First-principles data

## Al in place of one Ti atom 1.3 Å below the Al-terminated γ-TiAl(110) surface, reference cell for Miller indices: 4 atoms
rev-vdW-DF2 results
remark: this method missed its lab check on pure metals
substitution energy of Al for Ti relative to bulk Al and bulk Ti: -0.09 eV
segregation energy relative to the equivalent site 4.2 Å below the surface (negative if this site is favored): -0.19 eV

## amorphous HfO₂ surface with an OH density of 6.7 nm⁻², reaction O-H* + Hf(OtBu)4 → O-Hf(OtBu)3* + tBuOH (Hf(OtBu)4 = tetrakis(tert-butoxo)hafnium) at a full inhibitor layer of butylphosphonic acid (bound by BuPO3H2 + OH* → PC4H10O3* + H2O; 3.3 per nm²), less one molecule per cell,, cell footprint 1.19 nm², gas pressure set to 10 Pa
transition-state theory on ωB97M-V//r2SCAN+rVV10 results
remark: not checked against measurements; a surface atom is drawn up, over an unknown barrier; one patch of a glass that a learned potential made; the separated products may be too high; with estimated vibrations
Arrhenius desorption energy E_des of the gaseous product, T = 250 °C: 0.80 eV
log10 of the desorption rate constant of the gaseous product in s⁻¹ at 250 °C: 11.4